Simulation summary

compound  system  functional  remark  result
freestanding HfO2 membrane with (100) faces and 7 cation layers, derived from the monoclinic P21/c polymorph  bare  HSE06 on r2SCAN+rVV10 geometries  not checked against measurements; the k-mesh can miss a band edge  electron affinity (from the bulk band edge, face with the higher vacuum level) 3.01 eV; electron affinity (from the bulk band edge, face with the lower vacuum level) 2.75 eV
freestanding (100)-oriented ZrO2 thin film 2 cation layers thick, cut from the ferroelectric orthorhombic Pca2_1 phase  polar axis c, with 2 × (O replaced by 2 F) on each face per 26 Å² cell  HSE06 on r2SCAN+rVV10 geometries  not checked against measurements; the k-mesh can miss a band edge  electron affinity (from the bulk band edge, mean of both faces) 5.00 eV
unsupported (110) nanosheet comprising 6 cationic layers of t-Hf0.5Zr0.5O2 (P42/nmc)  indexed on a 3.6 × 3.6 × 5.2 Å cell, Hf and Zr in alternate planes, with 2 × (O added as a peroxide) on each face per 26 Å² cell  HSE06 on r2SCAN+rVV10 geometries  not checked against measurements; it may have no barrier to the lower form; only metastable; the k-mesh can miss a band edge  electron affinity (from the bulk band edge, mean of both faces) 4.52 eV